When Al3AsSb2 (P-4m2) ([001] axis strained uniaxially by +1.5%) is calculated with PBE, the average electron effective mass is 0.10 m0. We ran r2SCAN on the lanthanum scandium silicide La2Sc2Si3 (P-6m2) (at a pressure of 1.5 GPa) and found that its a-axis lattice constant is 4.488 Å, its lattice parameter c is 11.42 Å, its calculated density is 3.768 g/cm³, its mean NN distance is 2.687 Å and its average first-shell bond length around the Sc site is 2.766 Å.